Simulation summary

According to LDA, Mg6RhAg [I4/mmm] has a density of states N(E) averaged over approximately EF ± 0.4 eV of 0.353 states/eV per atom.

At the rVV10 level, a neutral Ti-on-Te antisite (next to 1 Mo and 2 W) in orthorhombic W2TiMoTe8 [Pmm2, No. 25] (24 atoms per supercell) shows a density of states N(E) averaged over approximately EF ± 0.4 eV of 0.587 states/eV per atom.

At the vdW-DF level, CaAu2Ge2 [I4/mmm] shows a density of states N(E) averaged over approximately EF ± 0.4 eV of 0.311 states/eV per atom.

At the r2SCAN+D3(BJ) level, As on the Te site (site 2 of 3) in trigonal HfPt3Se5Te3 [P3m1, No. 156] (on 1 of 9 sublattice sites) shows a density of states N(E) averaged over approximately EF ± 0.4 eV of 0.229 states/eV per atom.

At the r²SCAN level, S on the Se site (site 4 of 4) in trigonal TiMoSe2Te2 [P3m1, No. 156] (on 1 of 12 sublattice sites) shows a density of states N(E) averaged over approximately EF ± 0.4 eV of 0.419 states/eV per atom.

At the HSEsol level, a neutral S monovacancy (3-fold site) in cubic Ni4AuS8 [F-43m, No. 216] (26 atoms per supercell) shows a density of states N(E) averaged over approximately EF ± 0.4 eV of 0.311 states/eV per atom.

At the HSE06 level, Li on the Si site in tetragonal HfNi2Si2 [I4/mmm, No. 139] (dopant: Li, 10%) shows a density of states N(E) averaged over approximately EF ± 0.4 eV of 0.396 states/eV per atom.

According to MS-B86bl, Se on the Te site in cubic Nb3Te [Pm-3n, No. 223] (dopant: Se, 12.5%) has a density of states N(E) averaged over approximately EF ± 0.4 eV of 0.520 states/eV per atom.

According to LDA, O on the F site (site 2 of 2) in tetragonal RbAgF3 [I4/mcm, No. 140] (dopant: O, 4.17%) has a density of states N(E) averaged over approximately EF ± 0.4 eV of 0.344 states/eV per atom.

At the GFN1-xTB (tight binding) level, anti-CdI2-type Ti2O [P-3m1, No. 164] shows a density of states N(E) averaged over approximately EF ± 0.4 eV of 2.713 states/eV per atom.

At the LDA level, orthorhombic In2AlSb3 [Pmmn, No. 59] shows a density of states N(E) averaged over approximately EF ± 0.4 eV of 0.367 states/eV per atom.

At the WC level, Sb on the Ge site in A15 V3Ge (on 1 of 8 sublattice sites) shows a density of states N(E) averaged over approximately EF ± 0.4 eV of 1.249 states/eV per atom.

According to PBEsol, Be substituting for Pt in Ti3Pt [Pm-3n] (1 in 8) has a density of states N(E) averaged over approximately EF ± 0.4 eV of 1.204 states/eV per atom.

According to r2SCAN+SOC, SrCaZn2Si2 [P-3m1] has a density of states N(E) averaged over approximately EF ± 0.4 eV of 0.223 states/eV per atom.

At the mBEEF level, trigonal Sn2TiTe6 [P-31m, No. 162] shows a density of states N(E) averaged over approximately EF ± 0.4 eV of 0.735 states/eV per atom.

At the r2SCAN+rVV10 level, cubic Cr2GaSe4 [Fd-3m, No. 227] shows a density of states N(E) averaged over approximately EF ± 0.4 eV of 0.326 states/eV per atom, a spin polarisation of the electronic states near the Fermi level of 67.55 % and a maximum spin magnetic moment on a single atom of 3.323 μB.

According to optB88-vdW, a neutral Zn-on-Al antisite in tetragonal ZnAl [P4/nmm, No. 129] (32 atoms per supercell) (remark: doubtful) has a density of states N(E) averaged over approximately EF ± 0.4 eV of 0.336 states/eV per atom.

At the WC level, orthorhombic HfIr2Ga [Fmmm, No. 69] shows a density of states N(E) averaged over approximately EF ± 0.4 eV of 0.232 states/eV per atom.

At the HISS level, GdNiAl [P-62m] shows a density of states N(E) averaged over approximately EF ± 0.4 eV of 0.493 states/eV per atom, a spin polarisation of the electronic states near the Fermi level of 6.07 % and a maximum spin magnetic moment on a single atom of 7.171 μB.

According to r²SCAN, Mo6MnFeAl4C4 [Cm] has a density of states N(E) averaged over approximately EF ± 0.4 eV of 0.454 states/eV per atom, a spin polarisation of the electronic states near the Fermi level of -17.57 %, a maximum spin magnetic moment on a single atom of 2.244 μB and a mixing energy relative to Mo3MnAl2C2 and Mo3FeAl2C2 in the P3m1 structure of -4.436 meV per atom.

According to PBEsol, monoclinic Y25Sb5Se19Cl [C2, No. 5] has a density of states N(E) averaged over approximately EF ± 0.4 eV of 0.483 states/eV per atom.

At the r2SCAN+rVV10 level, cubic TaRh7 [Fm-3m, No. 225] shows a density of states N(E) averaged over approximately EF ± 0.4 eV of 0.997 states/eV per atom.

According to LDA, O on the N site (site 4 of 4) in monoclinic Zr8N7 [C2/m, No. 12] (on 1 of 14 sublattice sites) has a density of states N(E) averaged over approximately EF ± 0.4 eV of 0.367 states/eV per atom.

At the HSE06 level, a neutral Cu interstitial in tetragonal CaCuAl [I4/mmm, No. 139] (30 atoms per supercell) shows a density of states N(E) averaged over approximately EF ± 0.4 eV of 0.270 states/eV per atom.

At the r2SCAN+SOC level, ScHfAl4 [F-43m] shows a density of states N(E) averaged over approximately EF ± 0.4 eV of 0.365 states/eV per atom.

According to SOGGA, tetragonal TiNb3MoNi [I4/mmm, No. 139] has a density of states N(E) averaged over approximately EF ± 0.4 eV of 0.964 states/eV per atom.

At the r2SCAN+SOC level, a neutral Mo interstitial in rhombohedral Mo3Se3I [R-3, No. 148] (28 atoms per supercell) (remark: doubtful: the average over energy may be far from the value at the Fermi level itself, and can even change the other way) shows a density of states N(E) averaged over approximately EF ± 0.4 eV of 0.320 states/eV per atom.

According to PBEsol, Ca on the Y site (site 2 of 3) in tetragonal ordered Mg0.8Zn0.2Y [P4/mmm, No. 123] (dopant: Ca, 20%) has a density of states N(E) averaged over approximately EF ± 0.4 eV of 0.958 states/eV per atom.

At the HISS level, Pd on the Rh site in hexagonal BaRh2In9 [P6/mmm, No. 191] (on 1 of 4 sublattice sites) shows a density of states N(E) averaged over approximately EF ± 0.4 eV of 0.238 states/eV per atom.

At the HSE12s level, Rh14CuAl [P4/mmm] shows a density of states N(E) averaged over approximately EF ± 0.4 eV of 0.781 states/eV per atom.

At the r2SCAN+SOC level, a neutral Al-on-Cu antisite (13-fold site) in IrAgCu2Al4 [P3m1] (32-atom cell) shows a density of states N(E) averaged over approximately EF ± 0.4 eV of 0.224 states/eV per atom.

According to PBEsol, In substituting for Ge in Mn6Ge2P [P-62m] (1 in 6) has a density of states N(E) averaged over approximately EF ± 0.4 eV of 0.868 states/eV per atom, a spin polarisation of the electronic states near the Fermi level of 42.47 %, a net spin magnetization integrated over the cell of 26.73 μB and a maximum spin magnetic moment on a single atom of 2.792 μB.